Computed values

ordered GaP₀.₄As₀.₄Sb₀.₂ in No. 8, (010) surface plane, 4.0 Å thin film / GGA-PBEsol / mean nearest-neighbour (NN) spacing 2.353 Å / z_max − z_min of the slab's atomic positions 3.139 Å / shortest nearest-neighbor distance 2.290 Å
AlIn₅As₂Sb₄ in No. 6 / PBE+D3 / average volume per atom 32.5 Å³/atom
α-quartz germanium(IV) oxide in No. 152, neutral missing Ge atom, 27-atom supercell / GGA-PBEsol (remark: doubtful) / largest local magnetic moment (spin contribution) 0.833 μ_B
K3RbH4 in Pm-3m / GGA-PBEsol / formation energy per atom -0.20 eV/atom
BiRbTe₂ in No. 194, neutral Rb self-interstitial, 32-atom cell, chemical potentials of the pure elements / r²SCAN+D4 (remark: doubtful) / E_form 0.70 eV
Ti₂FeP₂Cl₂ in No. 8 / GGA-PBEsol (remark: doubtful; without LO-TO splitting) / highest Γ-point phonon frequency 436 cm-1
ordered In₀.₅Al₁.₅O₃ in No. 146, Ce incorporated on the Al sublattice (site 3 of 3), 1/12 substitution / GGA-PBEsol / lattice parameter a 5.077 Å / lattice parameter c 13.51 Å / mean distance between the dopant and its 6 nearest neighbours 2.249 Å / relative variation of the volume per atom 6.039 %
CrB-type zirconium monosilicide, neutral missing Zr atom, 24-atom supercell / GGA-PBE / average DOS within approximately ±0.4 eV of the Fermi level 0.424 states/eV per atom
Rb₂SiBrI₅ in No. 107, (100) surface plane, 15.8 Å thin film / HSE06@PBE / calculated minimum direct energy gap 1.202 eV
PbTiO3 in R3m / GGA-PBE (remark: doubtful) / lattice parameter c 7.041 Å
AlInS₃ in No. 155 / RPBE+D3 / calculated band gap 1.69 eV
RuCuAl4 in P4/nmm, (100) surface, 4.1 Å film / r²SCAN+SOC / average DOS within approximately ±0.2 eV of the Fermi level 0.543 states/eV per atom